DFT results

When a surface Al atom (bonded to 6 Ni and 4 Al, and to C of the adsorbate; 0.1 Å above the adsorbate-free surface's top heavy atom; one of 2 alike) beside intact adsorbed thiophene on clean NiAl(110) (surface coverage 1.08 nm⁻²) is calculated with r2SCAN+rVV10, the length of the shortest aluminum–nickel bond is 2.44 angstrom, the maximum Al–Ni bond length is 2.72 angstrom, the smallest bonded Al–Al distance is 2.92 angstrom, the d_max(Al–Al) is 2.96 angstrom and the surface–adsorbate Al–C bond length is 2.05 angstrom.